Computed values

formula; space group; method; remark; result
CuNi2(PO4)2; P21/c, monoclinic; r²SCAN+U; -; "oxygen 2p occupation number per atom 5.1; DOS-weighted average of E − E_VBM over occupied O 2p states -3.61 eV"
Sr2PdZn2; C2/m, monoclinic; DFT-r2SCAN; -; "minimum Pd–Zn interatomic distance 2.59 Å; minimum Sr–Zn interatomic distance 3.16 Å; minimum Sr–Pd interatomic distance 3.24 Å"
Ag6TaVS8; P-4m2; r²SCAN+rVV10; -; "n-type DOS effective mass 8.9 mₑ; effective conduction band density of states (300 K) 6.7e+20 cm^-3; energy separation to the next conduction band 0.00 eV; hole mass 0.82 mₑ; density-of-states mass md* for holes 2.0 mₑ; effective DOS Nv (T = 300 K) 7.2e+19 cm^-3"
Sr2AgBr5; C2/c, monoclinic; r²SCAN+rVV10; -; "mean Bader charge on silver atoms 0.50 e; mean Bader charge on strontium atoms 1.61 e; mean Bader charge on bromine atoms -0.74 e"
Ti4CoGa3; Pmm2, orthorhombic; DFT-r2SCAN; -; "Ti 3d partial density of states at the Fermi level per eV per Ti atom 1.03; Co 3d partial density of states at the Fermi level per eV per Co atom 0.38; Ga 4s partial density of states at the Fermi level per eV per Ga atom 0.014; Ga 4p partial density of states at the Fermi level per eV per Ga atom 0.16"
Ni7Si3; C2/m, monoclinic; DFT-r2SCAN; -; product of resistivity and electron mean free path along the least favourable axis 16.3 ×10⁻¹⁶ Ω m²
Rh3PdZn4; I4/mmm; DFT-r2SCAN; metallic, and in good metals electrons carry most of the heat; "Pugh's ratio B/G 2.40; longitudinal wave speed cL 5.28 km/s; transverse acoustic velocity 2.73 km/s; average sound speed v_avg 3.06 km/s; TD 383 K; κL,min 1.1 W/m-K"
FeCrV4O12; C2, monoclinic; r²SCAN+U; -; "∂Eg/∂p -11.0 meV/GPa; theoretical band gap volume deformation potential 0.74 eV; theoretical direct band gap deformation potential ∂Eg,dir/∂ln V -0.06 eV; d ln μ/d ln V of the magnetic moment μ 0.14; B 67.8 GPa"
TaSeS; R3m; r²SCAN+rVV10; -; "Vzz(Ta) -15.7 ×10²¹ V/m²; Ta-site field-gradient asymmetry parameter 0.00; Ta NQCC (absolute value) 1205 MHz; frequency of the uppermost Ta NQR line 258 MHz; Vzz(Se) -7.64 ×10²¹ V/m²; Se-site field-gradient asymmetry parameter 0.00"
LaMn2CmO6; Pmc21; r²SCAN+U; -; "manganese site moment 3.35 μB; Cm magnetic moment -6.40 μB"
C11H23FeN2SSi2; P-1, triclinic; r²SCAN+rVV10; -; "minimum H–C interatomic distance 1.08 Å; minimum N–C interatomic distance 1.34 Å; minimum N–Si interatomic distance 1.74 Å; minimum N–Fe interatomic distance 1.92 Å; minimum Fe–S interatomic distance 2.20 Å"
La2Pt3GaGe4; P-4m2, tetragonal; DFT-r2SCAN; -; "lightness (L*) 76; a* 2; color parameter b* 2; colour coordinate C* (CIELAB) 3"
Ti8C3N; P63mc, hexagonal; DFT-r2SCAN; -; "plasma frequency ωp 1.76 eV; root-mean-square Fermi velocity 1.52 ×10⁵ m/s; product of resistivity and mean free path 27.3 ×10⁻¹⁶ Ω m²; smallest principal plasma frequency 1.63 eV; plasma frequency along the direction where it is highest 1.83 eV; product of resistivity and electron mean free path along the most favourable axis 26.6 ×10⁻¹⁶ Ω m²"
Sr4InGa2; R-3m, rhombohedral; DFT-r2SCAN; -; "Vzz(In) -0.66 ×10²¹ V/m²; In-site field-gradient asymmetry parameter 0.00; In NQCC (absolute value) 12.4 MHz; frequency of the uppermost In NQR line 2.07 MHz; Vzz(Ga) -0.77 ×10²¹ V/m²; Ga-site field-gradient asymmetry parameter 0.00"
Ag3FeF7; Cmmm, orthorhombic; r²SCAN+U; -; crystallographic density Dx 5.47 g/cm^3
YGa2Al; P4/mmm, tetragonal; DFT-r2SCAN; -; "reflectance (λ = 450 nm) 70 %; reflectance (λ = 550 nm) 70 %; reflectance (λ = 633 nm) 68 %; reflectance (λ = 650 nm) 67 %"